compound; space group; case; method; ΔM_tot of the cell on adding one Br atom [μB]
Sr2Fe2OSe2F2; I4/mmm; interstitial Br; DFT (r2SCAN); 1
MgCdO2; R-3m, rhombohedral; Br_i; DFT (r2SCAN); 1
Sc3C4; P4/mnc, tetragonal; Br_i; DFT (r2SCAN); 0.00
Co6Al19; C2/m; interstitial Br; DFT (r2SCAN); 0.00